compound & space group & functional & formation energy [eV/atom] & lab value \\
\hline
MoS3 & P-1 & r²SCAN+rVV10 & -0.73 & MoS3 (phase not stated): formation enthalpy = -61.2 kcal/mol (298 K) \\
In4As2Se3 & C2, #5 & r²SCAN+rVV10 & -0.53 & - \\
CsScS2 & C2/c, #15 & HSE06 & -1.79 & - \\
Bi2MoO5 & P2_1/c, #14 & r²SCAN+rVV10 & -1.65 & - \\
Ba2TcO3 & Immm, #71 & r2SCAN & -2.31 & - \\
Sc2ZrSnO6 & P1, #1 & r2SCAN & -3.22 & - \\
Hf5Nb3 & Pmmn, #59 & r2SCAN & 0.02 & - \\
CoIr2S5 & P-1, #2 & r²SCAN+rVV10 & -0.44 & - \\
Hf2CO2 & P21/m & r²SCAN+rVV10 & -2.67 & - \\
Sr2IrSiSe6 & P-1 & r2SCAN & -1.19 & - \\
K3AlGe2Ta4O17 & C2/m & r2SCAN & -2.73 & - \\
Zn5Te3Se2 & P1, #1 & r²SCAN+rVV10 & -0.64 & - \\